Computed values

According to PBEsol on r²SCAN geometries, Re replacing Co in cobalt disilicide in Fm-3m (chemical-potential range limited by precipitation of the pure elements or by vacancies forming spontaneously, without other compounds as competing phases) (remark: not checked against measurements) has a solution energy of Re under Co-rich conditions, relative to bulk Re of 2.61 eV and a solution energy of Re under Si-rich conditions, relative to bulk Re of 0.87 eV.
According to HISS, an H interstitial near the Al2O3/In0.5Ga0.5As(110) interface (0.2 Å into the amorphous Al2O3 from interface 2, the lower (110) face of In0.5Ga0.5As against Al2O3, bonded to 1 As at charge +1, bonded to 1 Al + 1 Ga at charge -1) (remark: one site in one model; includes a wider rearrangement of the stack; the H stays a proton, with its electrons on the stack's own atoms; the same calculation in HSE06 missed its lab check) has a Hubbard U of the defect level, U_eff, with q = 0 as the middle charge state of -1.24 eV.
At the DD-r²SCAN + one-dimensional multiphonon theory with HSE06 coupling level, Be replacing Al in α-aluminum oxide (M_tot = 1 μ_B at q = 0, M_tot = 0 μ_B at q = -1) (remark: from an extrapolated curve; near or past the s-wave limit, so it only shows fast capture; such values missed their lab check badly, and real capture can be far faster) shows a direct multiphonon hole capture cross-section at room temperature, charge state -1 of 2.9e-14 cm².
At the DD-RSH-CAM level, As replacing N in sinoite (disilicon dinitride oxide) (remark: the carriers may be the host's own; a charge may not be stable; the host's gap may be too wide) shows a (4+/2+) CTL above the VBM of 0.57 eV and a (4+/2+) CTL below the CBM of 7.56 eV.
According to HSE06-D3(BJ)//r²SCAN+rVV10 with a ωB97M-V cluster correction, the etch step (*Ge)2GeF2 + HCl(g) → (*Ge)GeClF2 + *GeH (HCl breaking the Ge-Ge back bond; once the site has reacted with 1 F2) on Ge(100)-2×1 with the dangling bond of every dimer atom saturated by one F (periodic slab with a lateral area of 1.28 nm²) (remark: not checked against measurements) has an adsorption energy of the pre-reaction complex (negative if exothermic) of -0.31 eV and an E_rxn (product minus isolated reactants) of -0.12 eV.
At the RPBE on r²SCAN+rVV10 geometries level, a shorted capacitor of polar (Pca21) Hf0.5Zr0.5O2 (001) between Ti-ended TiN(111) electrodes (8 cation planes thick, ordered alloy, rock-salt TiN strained to fit the film, abrupt single-domain model, polarization counted from cubic fluorite, with 1 O removed for each outermost cation at its top interface, polarized toward the top interface) (remark: the same calculation in HSE06 missed its lab check; a band edge is near the Fermi level in r2SCAN+rVV10, so carriers may spill into the film; electrons in the film probably pin an interface's barrier) shows a Φ_n (P pointing toward the interface) of 0.10 eV.
According to DFT-HSE06, the Al–C complex (Al_Si–C_Si) in 4H-silicon carbide in P63mc (4H polytype, charge 0, spin 1/2, on the quasi-cubic site of Si and the quasi-cubic site of Si, about C1 symmetry, nucleus: C with 1 C at 1.68 Å and 3 Si at 1.93 to 1.94 Å, 2.6 Å from the atom with the most spin) has a ¹³C isotropic hyperfine parameter a_iso of 24.1 MHz, a b(¹³C) (where A∥ = a + 2b) of 6.16 MHz, a Voronoi atomic spin population ρ of 0.055 electrons, a l = 0 projected spin population in the atom's PAW sphere of 0.004 electrons and a p-orbital spin population in the atom's PAW sphere of 0.033 electrons.
At the DFT-r2SCAN level, a Ga atom (neighbours O at 1.82, 1.82, 1.82 and 1.95 Å; nearest metal Ga at 3.00 Å; 2.41 Å from the defect) at interstitial H (charge +1; as a hydroxyl; nearest metals Ga at 2.4 Å, Ga at 2.4 Å, Ga at 2.4 Å, Ga at 2.5 Å and Ga at 2.9 Å) in amorphous GaZnO_x (Ga/Zn = 5/1) (remark: such values missed their lab check; a learned potential made the glass) shows a ⁷¹Ga NMR quadrupolar coupling parameter C_Q of 28.0 MHz and a quadrupole asymmetry parameter η of 0.61.
According to rev-vdW-DF2, an ordered monolayer of the sulfonic acid C10H5F17O3S (R-SO3H → RSO3* + H*, R = 1H,1H,2H,2H-perfluorodecyl, H* on a surface anion) on bare rutile TiO2(110) (2.09 molecules per nm², 2 per cell) (remark: this kind of calculation missed its lab check; sensitive to the slab's thickness; such changes were mostly too negative) has a surface-dipole contribution to the work function change on coating (vacuum-level step, no band bending) of -0.09 eV.
At the PBEsol on HSE06 geometries level, the La–Si complex (La_Hf–Si_Hf) in polar orthorhombic hafnia in Pca21 (charge 0, spin 1/2, about C1 symmetry, nucleus: Si with 4 O at 1.66 to 1.70 Å, part of the defect, 3.01 Å from the atom with the most spin) (remark: a lower, rearranged state exists; the electron may be partly the host's own) shows a Voronoi atomic spin population ρ of -0.001 electrons.
According to PBEsol + Kubo-Greenwood, randomly placed Ru atoms on Ta sites in tantalum metal in Im-3m (6.0 defects per 100 lattice sites, static lattice, directionally averaged) has a residual resistivity ρ_0 of 9.9 μΩ-cm and a residual electrical resistivity normalized by defect concentration of 1.7 μΩ cm per % of sites.
According to r²SCAN on r²SCAN+rVV10 geometries, the reaction Ge-S + HCl → Ge-Cl + H-S of one molecule with one Ge-S bond in glassy GeS2 (mean value for 3 representative bonds) (remark: barely checked against measurements; a learned potential made the glass; probably about 0.2 eV too low, to judge by coupled cluster on molecules; at some sites a higher saddle may lie on the way) has a barrier height ΔE‡ relative to the infinitely separated molecule and glass of 1.22 eV and a barrier to reaction from the molecule's energetically most favourable state beside the bond of 1.12 eV.
According to optB88-vdW//rev-vdW-DF2, COOH adsorbed on Ir(111) precovered with 1.9 (Cp) per nm² (1.61 nm² cell) (remark: the same calculation in rev-vdW-DF2 missed its lab check on clean surfaces; the layer has a lower arrangement that the search missed) has a ΔE_f (vs. H2O(g), CH4(g), H2(g)) of 0.95 eV.
According to DFT-HSE06, the N–vacancy complex (N_B–V_B) in h-boron nitride (at the measured lattice, charge +1, spin 1, about C2v symmetry, nucleus: B with 3 N at 1.43 to 1.46 Å, 2.37 Å from the atom with the most spin, mean of 2 alike) has a boron-11 quadrupole coupling constant (QCC) of 3.43 MHz, a η of 0.32, a Voronoi atomic spin population ρ of 0.040 electrons, a l = 0 projected spin population in the atom's PAW sphere of 0.001 electrons and a p-orbital spin population in the atom's PAW sphere of 0.022 electrons.
According to DFT-r2SCAN, B trapped at a vacancy of Si in zirconium disilicide in Cmcm (lowest-energy Si site, B coordinated by 2 Si) has a QTAIM atomic charge q(B) of -1.54 e and a V_Bader(B) of 15.6 Å³.
According to HSE06 ΔSCF on r²SCAN geometries, the nearest metal to an H on metal at interstitial H (charge -1) in amorphous phase of In-Ga-Zn-O with 1:1:4 cation stoichiometry (remark: not checked against measurements; a learned potential made the glass; without the cell's charged background, about 0.2 eV higher per unit of positive charge; some sites include a lasting rearrangement of the glass; most sites probably have a lower form) has an average Zn 2p binding energy of the 14 sites bonded to 3 O and 1 H minus the average for Zn in the defect-free film of 0.13 eV and an average Zn 2p binding energy of the 3 sites bonded to 4 O and 1 H minus the average for Zn in the defect-free film of 0.00 eV.